First-principles data

formula & case & method & remark & result \\
\hline
Si (Fd-3m) with Ga on 1.56% of the Si sites (7.7×10²⁰ cm⁻³) & periodic array of neutral dopants, at the undoped r2SCAN lattice, no spin-orbit coupling & TASK on r²SCAN geometries & not checked against measurements & dopant scattering potential for holes (rms matrix element times cell volume, between states 0.58 Å⁻¹ apart and 0.29 eV from the band edge) 80 eV Å³ \\
amorphous oxide with a metal composition of In:Ga:Zn = 1:2:1 & O atom (bonded to 2 In and 2 Ga; 3.93 Å from the defect) at an O vacancy (charge 0; the missing O was bonded to 1 In, 2 Ga and 1 Zn; nearest metals Ga at 1.6 Å, In at 1.7 Å, Ga at 2.5 Å, Zn at 2.6 Å and In at 3.8 Å) & HSE06 on r²SCAN geometries & such values missed their lab check; a learned potential made the glass; the sign means little, as η is near 1 & quadrupole coupling C_Q of ¹⁷O 2.41 MHz \\